compound; symmetry; system; method; remark; result
CH₃CH(CH₃)NCH* → CH₃C(CH₃)NCH* + H* on the Al-terminated NiAl(100) surface; -; -; r2SCAN+rVV10//rev-vdW-DF2; the same calculation in rev-vdW-DF2 missed its lab check; forward barrier Ea,fwd, referenced to the adsorbed reactant 1.08 eV
CH adsorbed on Al-terminated D023-ZrAl3(110); -; -; rev-vdW-DF2; this method missed its lab check; ΔEf [CH₄(g)/H₂(g) reference] 1.05 eV
wurtzite aluminium nitride; -; C-S pair (C_N–S_N), in its lowest form at each charge; DD-r2SCAN; not checked against measurements; "lowest eigenvalue of the elastic dipole tensor in charge state 0 (positive for lattice expansion) 19.7 eV; median of the three elastic dipole tensor eigenvalues for the defect with charge 0 (positive when the crystal tends to expand) 23.2 eV; maximum eigenvalue of the elastic dipole tensor Pij for q = 0 (positive = expansive) 23.2 eV"
reaction of the [Cr(C₆H₄O₂)(H₂O)₄]⁺ cation with the C₆H₄O₂²⁻ dianion in water to produce [Cr(C₆H₄O₂)₂(H₂O)₂]⁻ plus 2 H₂O; -; ligand, in any protonation state: catecholate; ωB97M-V/C-PCM//B3LYP-D4 with no outer waters; the same calculation in ωB97M-V/SMD missed its lab check; log₁₀ K_bind (25 °C) 40.9
an O vacancy with added N near the interface of SiO2 on Si0.75Ge0.25(001) strained to Si; -; 0.3 Å into the Si0.75Ge0.25 from interface 1; r²SCAN; "one site in one model; shallow levels aren't counted"; defect charge q stable over the whole Si₀.₇₅Ge₀.₂₅ bandgap -1 e
decomposition of adsorbed Ir(cyclo[C(CH₂CH₂)CHCHCHCH])(1,3-cyclohexadiene) to adsorbed Ir(1,3-cyclohexadiene) and adsorbed cyclo[C(CH₂CH₂)CHCHCHCH] on the (100) surface of iridium; -; chd: 1,3-cyclohexadiene; r2SCAN+rVV10//rev-vdW-DF2; "this method puts whole depositions too far uphill; an adsorbate's ring lies on the surface, and has nearly left its metal"; ΔE_rxn (species adsorbed separately) -0.44 eV
tetragonal tungsten monoboride; -; averaged over orientations, single crystal with fully diffuse surfaces; PBEsol + a Boltzmann size-effect model; "not checked against measurements; its bulk resistivity comes from a calculation that missed its lab check"; "thin-film resistivity at 295 K and 5 nm thickness 25.9 micro-ohm cm; thin-film resistivity at 295 K and 10 nm thickness 20.7 micro-ohm cm; thin-film resistivity at 295 K and 20 nm thickness 17.9 micro-ohm cm; thin-film resistivity at 295 K and 50 nm thickness 16.4 micro-ohm cm"
gas-phase dissociative ionization e⁻ + Si(OH)2(OEt)2 → Si(OH)2(OEt)⁺ + OEt + 2 e⁻; -; -; CCSD(T)//ωB97X-D3(BJ); "not checked against measurements; a structure keeps a stray imaginary mode"; thermochemical threshold at 0 K 11.75 eV
hydroxylated (0001) slab of wurtzite ZnO (bridging OH: 5.6 nm⁻²); -; "surface Zn atom (bonded to 4 O; 1.3 Å below the adsorbate-free surface's top heavy atom; one of 2 alike) beside intact adsorbed BF3, coverage 0.92 per nm²"; HSE06 ΔSCF on r2SCAN+rVV10 geometries; "its lab check passed, but had no case like this; the slab has an unscreened polarization field; the slab's own field lowers the top's lines by roughly 0.2 eV against the substrate's; a bond of the surface opens"; Zn 2p3/2 binding energy shift relative to the substrate peak 0.45 eV
Ge–Se bond cleavage in GeH₂(OH)-SeGeH₃ (a cluster model of GeSe) by H₃PO₄ in aqueous solution; -; 3 further explicit waters, etchant at 1 mol/L, direct path with no adduct; ωB97M-V/C-PCM//B3LYP-D4; "this method missed its lab check; no saddle was found, so a constrained structure stands in for it"; ΔG‡ relative to separated reactants (Ge-O forming, Ge-Se breaking, 25 °C) 83.3 kJ mol⁻¹
EtSH adsorbed on bare Si(111), with adatoms and rest atoms (2×2); -; coverage 0.65 per nm², intact; r2SCAN+rVV10; "this method missed its lab check; at best metastable, as a reacted form is lower in r2SCAN+rVV10"; E_slab+ads − E_slab − E_ads,free -0.78 eV
amorphous In-Ga-Zn oxide (In:Ga:Zn = 1:3:6); -; "O atom (bonded to 4 Zn; 3.48 Å from the defect) at interstitial H (charge -1; as H on metal; nearest metals Zn at 1.6 Å, Zn at 1.8 Å, Ga at 2.5 Å, Zn at 3.1 Å and Zn at 3.3 Å)"; LAK on r2SCAN geometries; "such values missed their lab check; a learned potential made the glass; usually not the lowest form at this charge"; ¹⁷O C_Q 0.97 MHz
vanadium disilicide (VSi₂); #180; O at an interstitial site (Oᵢ), under 1 bar each of H2O and H2, if no compound forms; PBEsol on rescaled r2SCAN geometries; not checked against measurements; "log10 of the oxygen solubility (atoms per host atom) at 100 °C -36.9; log10 of the oxygen solubility (atoms per host atom) at 400 °C -21.4; log10 of the oxygen solubility (atoms per host atom) at 800 °C -14.0"
elemental tantalum (Ta); #229; Re solute substituting for Ta at the edge dislocation with Burgers vector 1/2⟨111⟩, Burgers vector 1/2⟨111⟩, line along ⟨112⟩, glide plane (110), one defect per 8.0 Å of line; PBEsol; -; "dNN(Re) at the dislocation core 2.65 Å; Löwdin Q(Re), core site 0.19 e; core-centre distance of the minimum-energy site 3.1 Å; ΔV/V (Voronoi) of its most favorable site in the clean core -3.8 %"
monoclinic zirconium(IV) oxide; #14; As substitutional on O (As_O), on the O site with 3 Zr neighbours at a mean 2.09 Å, net spin 0 μB at charge +1 and 1 μB at charge 0, in a metastable form at charge +1; DD-r2SCAN; "it has rearranged away from the named sites; a lower electronic state was found; one charge is never the lowest (negative U); the host also self-traps holes; such values missed their lab check"; luminescence band width at 0 K for capture of a hole by the defect with charge 0 0.47 eV
reactant complex of the gas-phase ligand exchange Al(CH3CH(CH3)O)(CH3)2 + SiCl(CH3)3 → Al(CH3)2Cl + Si(CH3)3(OCH(CH3)2); -; singlet; r2SCAN-D4//ωB97X-D3(BJ); not checked against measurements; enthalpy at 298 K with respect to the infinitely separated reactants -39.5 kJ mol⁻¹
gas-phase dissociative ionization e⁻ + AlCl2(iPr-amd) → AlCl(iPr-amd) + Cl⁺ + 2 e⁻; -; iPr-amd: N,N'-diisopropylacetamidinato; PBE0-D3(BJ)//ωB97X-D3(BJ); not checked against measurements; thermochemical threshold at 0 K 18.24 eV
α-beryllium monoxide; -; diffusion of Be-site Na via Be vacancies, path: the lowest for long-range travel within one plane, charge -3; r²SCAN; "the pair may not be bound; a rival form or path lies close; not checked against measurements"; "activation energy for migration under hydrostatic strain, volume change -1.5% 1.956 eV; activation energy for migration under hydrostatic strain, volume change +1.5% 1.868 eV; migration energy at -2% biaxial strain in the (001) plane 2.111 eV; migration energy at +2% biaxial strain in the (001) plane 1.716 eV; Em under [100] uniaxial stress at -1% strain (most favourable orientation) 1.910 eV; Em under [100] uniaxial stress at +1% strain (most favourable orientation) 1.825 eV"
Sr-Zr co-doped wurtzite GaN with 12.5% Sr and 12.5% Zr on the cation sites; -; stress-free, one quasi-random Ga36Sr6Zr6N48 cell, uniform polarization reversal through the layered hexagonal structure; r2SCAN+rVV10; -; "mean displacement of the anion sublattice relative to the cation sublattice 1.248 Å; mean effective charge of an anion over its switching displacement -3.02 e"
β-phase Si₃N₄ (0001) surface with areal densities of 6.0 OH/nm² and 6.0 NH/nm²; -; "band of the bend of NH bonded to two Si (the higher in wavenumber of 2 such; one mode per cell) at the reacting site before the step O-H* + SiMe3(NMe2) → O-SiMe3* + HNMe2, 1.5 nm² cell"; r2SCAN+rVV10; such values missed their lab check in r2SCAN+rVV10; "harmonic vibrational wavenumber ν̃ 1192 cm⁻¹; harmonic wavenumber with deuterium substituted for hydrogen 999 cm⁻¹"
platinum dialuminide (PtAl₂); #225; Br interstitial migration, at rest Br takes a site of Pt and pushes that atom out, under 1 bar of Br2, as if the solution stayed dilute and no compound formed; RPBE + harmonic transition-state theory on rescaled r2SCAN geometries and vibrations; "not checked against measurements; the lowest interstitial has a host atom off its site, which may take a high barrier to reach; in the undisturbed crystal it would dissolve less, bind to vacancies much more strongly and perhaps move faster; one saddle of the network is mostly a move of host atoms, with an assumed prefactor; reaching this path from the most stable site may cost more"; "base-10 logarithm of the permeability in atoms per meter per second at 100 °C -32.4; base-10 logarithm of the permeability in atoms per meter per second at 400 °C -9.7; base-10 logarithm of the permeability in atoms per meter per second at 800 °C 0.9"
the aqueous conversion of [Ti(C2H8O7P2)(OH)2(H2O)2]²⁺ (octahedral, singlet, ligand bound by 2 phosphoryl O, protonated at alcohol O and phosphoryl O ×4) to [Ti(C2H8O7P2)(OH)2(H2O)3]²⁺ (octahedral, singlet, ligand bound by 1 phosphoryl O, protonated at alcohol O and phosphoryl O ×4); -; "balanced by liquid water; ligand, in any protonation state: 1-hydroxyethane-1,1-diphosphonate"; ωB97M-V/SMD//B3LYP-D4 with no outer waters; not checked against measurements; ΔG⦵ at 25 °C 13.5 kJ mol⁻¹
(110) surface of molybdenum with a 2×1 superstructure of oxygen in threefold hollows at half-monolayer coverage; -; "F atom (bonded to 3 Mo of the surface; one of 2 alike) of reacted ClF3 (split into Cl (on Mo) and 3 × F (on Mo)), coverage 0.89 per nm²"; r2SCAN ΔSCF on r2SCAN+rVV10 geometries; "not checked against measurements; other products may be lower"; "ΔEB(F 1s) + Φ(adsorbate-free surface), relative to the average over 3 F bonded to Cl in gaseous ClF₃ -3.55 eV; initial-state part of the F 1s shift (relative to F bonded to Cl in gaseous ClF3, a mean over 3 such atoms, after adding the adsorbate-free surface's work function) -0.43 eV; final-state (screening) part of the F 1s shift (relative to F bonded to Cl in gaseous ClF3, a mean over 3 such atoms, after adding the adsorbate-free surface's work function) -3.12 eV"
hydroxyl-terminated α-Al₂O₃(0001) at a bridging OH coverage of 15.3 nm⁻²; -; "C atom (in C6H14AlO2; bonded to 3 H and C; one of 4 alike) of the adsorbed product of the step O-H* + Al(OiPr)3 → O-Al(OiPr)2* + iPrOH, coverage 0.73 per nm²"; r2SCAN on r2SCAN+rVV10 geometries; the product may have lower forms; "ground-state Bader charge of C 0.04 e; final-state Bader charge of C, including the core-hole charge -1.09 e; Bader electron gain ΔN of the adsorbate in response to core ionization (overestimates the transferred charge) 0.08; full span of initial-state C 1s XPS shifts within the set of like atoms (highest − lowest) 0.45 eV"
transition state 2 in the cleavage of the Si-Si bond of SiF₃-SiH₂F, a cluster model of Si, by H2O in aqueous solution; -; "3 further explicit waters, in pure water, associative path; at this point: Si-Si breaks and 3 H transfers"; B3LYP-D4/C-PCM; -; "length of the Si–Si bond to the leaving group 3.269 Å; imaginary-mode frequency νi (magnitude) 181 cm⁻¹"
tetragonal germanium(IV) oxide; -; Mg at an interstitial site (Mgᵢ), charge +2, no free-carrier scattering, averaged over directions; r2SCAN + T-matrix and Boltzmann transport; "this method missed its lab check on dopants that give free carriers; the defect's scattering is probably a little low"; "defect concentration for a 10% reduction in lattice thermal conductivity at 300 K 1.3e+19 per cm³; defect concentration for a 50% reduction in lattice thermal conductivity at 300 K 2.1e+20 per cm³"
[Ge(C₂H₃O₂)₂(OH)₄]²⁻ anion in water; -; "octahedral, singlet, ligand bound by 2 carboxyl O; ligand, in any protonation state: acetate"; ωB97M-V/SMD//B3LYP-D4 with 12 explicit outer waters; -; total charge on the outer waters from IAO population analysis -0.70 e
interstitial hydrogen in amorphous indium hafnium oxide (In:Hf = 5:1); -; charge -1, as a hydroxyl whose O is bonded to In at 2.15 Å, In at 2.27 Å, with the next O 2.27 Å from H; r²SCAN; "a learned potential made the glass; this method's wavenumbers just missed their lab check"; "ν_O-H (harmonic) 3726 cm⁻¹; O–H bond distance 0.966 Å; net charge on H by Bader partitioning 0.56 e"
zircon-type ZrSiO₄; -; Ta at an interstitial site (Taᵢ); r2SCAN with HSE06 band edges; "a lower state may be missing; spin-orbit coupling matters here, and is left out; less sure for a partly filled d or f shell; an unsure finite-size correction; the host's gap may be too narrow"; "(+5/+4) CTL above the VBM 2.48 eV; (+5/+4) CTL below the CBM 3.97 eV; (+4/+3) CTL above the VBM 2.82 eV; (+4/+3) CTL below the CBM 3.63 eV; (+3/+2) CTL above the VBM 3.64 eV; (+3/+2) CTL below the CBM 2.81 eV"
α-cristobalite SiO₂(101) slab with single (Q3) silanols at a coverage of 4.9 nm⁻²; -; "N atom (in H5N2Si; bonded to 2 H and N; accepting an H bond from O, donating an H bond to O) of the adsorbed product of the step O-SiH3* + N2H4 → O-SiH2(NHNH2)* + H2 (earlier: SiH3(NiPr2) binds at O-H and loses NiPr2 as HNiPr2), coverage 0.61 per nm²"; HSE06 ΔSCF on r2SCAN+rVV10 geometries; "not checked against measurements; the product may have lower forms"; ΔBE(N 1s) vs. N bonded to 2 H and N in N₂H₄(g) 0.33 eV
third transition structure of acid hydrolysis by H₃O⁺ of the Si-N bond of Si(NH₂)₃-NH₂ (silicon nitride cluster model) in water; -; "4 further explicit waters, etchant at 1 mol/L, associative path; at this point: 2 H transfers"; ωB97M-V/SMD//B3LYP-D4; -; "Wiberg bond index of the Si–N bond to the leaving group 0.82; intrinsic atomic orbital (IAO) charge on the Si center 1.73 e; charge of the departing N atom in the intrinsic atomic orbital basis -1.04 e"
bulk InF3; R-3c; etch reaction InF3(s) + DME(g) → InF3(DME)(g) (DME = 1,2-dimethoxyethane); RPBE//r2SCAN+rVV10; only r2SCAN+rVV10 has a lab check's verdict; overall reaction energy, normalized per atom removed 1.07 eV